Computed values

| Crystal | Symmetry | System | Functional | Remark | Result |
|---|---|---|---|---|---|
| hexagonal NiPtCo6 | P-6m2, #187 | - | EAM (force field) | - | bulk modulus 197 GPa |
| Ti3Al | P63/mmc | - | MEAM (force field) | without LO-TO splitting | highest zone-center phonon 363 cm-1 |
| orthorhombic Ti2Sr2O3Se3 | Cmmm, #65 | under an applied pressure of 1.5 GPa | PBE | doubtful: the gap is so narrow that the bands may be crossed or inverted | theoretical smallest direct gap 0.116 eV |
| BaI2 | P-62m | - | r²SCAN | - | theoretical smallest direct gap 3.488 eV |